DFT results

Crystal, Symmetry, Case, Theory, Remark, Result
MgZn3O4, "Pm, monoclinic", -, GGA-PBE, doubtful: it includes the strain energy of another functional's geometry, ΔE_f -1.67 eV per atom
PtPdSi2, "Pmn21, orthorhombic", (001) in-plane biaxial strain of -2%, LDA, -, average volume per atom 14.3 Å³/atom
AuSbAsCl, "P3m1, trigonal", under an applied pressure of 2 GPa, rSCAN, -, DOS near E_F (about ±0.4 eV) 0.413 states/eV per atom
CrMoCN, R3m, -, AM05, -, DOS near E_F (about ±0.2 eV) 0.407 states/eV per atom; mean Fermi velocity ⟨v_F⟩ 3.473 10⁵ m/s; spin polarisation near the Fermi level -10.72 %; maximum atom-resolved spin moment 1.420 Bohr magnetons
Cd3ZnS3Se, "P3m1, trigonal", -, BLYP, -, average volume per atom 27.0 Å³/atom
TiZrN2, P4/mmm, at 8 GPa, GGA-PBE, without LO-TO splitting, highest optical phonon frequency at Γ 585 cm^-1
TaNbN2, "P3m1, trigonal", -, GGA-PBEsol, -, ΔE_f -0.89 eV per atom
Co4Ni3Cu, "Pmmm, orthorhombic", under an applied pressure of 6 GPa, AM05, -, net spin moment 1.02 μB per atom
Ni2RuCuAl2, P-4m2, -, GGA-PBE, -, DOS near E_F (about ±0.2 eV) 0.905 states/eV per atom
PdCr2RuP4, "P-3m1, trigonal", (0001) in-plane biaxial strain of +1.2%, GGA-PBE, -, lattice constant a 3.386 Å; c lattice constant 11.19 Å; mass density 6.507 g cm⁻³; average nearest-neighbour interatomic distance 2.368 Å; shortest bond length from P to its first coordination sphere 2.317 Å; distance from phosphorus to the furthest atom in its first coordination sphere 2.578 Å
Pt2Si, "P63/mmc, hexagonal", -, rSCAN, -, DOS near E_F (about ±0.2 eV) 0.359 states/eV per atom
Ba2PbSn3O9, "P4/mmm, tetragonal", -, mBJ, -, effective mass of electrons 0.29 m_0
NiSi2, Fm-3m, "-2.25% uniaxial strain along [110], other dimensions held", MACE-MPA-0 (machine-learned potential), -, strain energy per atom 5.342 meV atom⁻¹; uniaxial stress (tension positive) -5.838 GPa
Ge5Si, "P-3m1, trigonal", "-3% biaxial strain parallel to (0001), zero out-of-plane strain", SCAN, -, strain energy per atom 27.89 meV atom⁻¹; mean in-plane stress σ_∥ (positive = tensile) -7.274 GPa
Ta3Nb2VN6, "P-6, hexagonal", -1% [0001] uniaxial strain, GGA-PBE, -, lattice constant a 5.204 Å; c lattice constant 5.702 Å; mass density 10.72 g cm⁻³; average nearest-neighbour interatomic distance 2.075 Å; shortest bond length from N to its first coordination sphere 2.039 Å; distance from nitrogen to the furthest atom in its first coordination sphere 2.169 Å
LiAgAu2Cl8, "P-1, triclinic", -, PBE+D3(BJ), -, average volume per atom 23.3 Å³/atom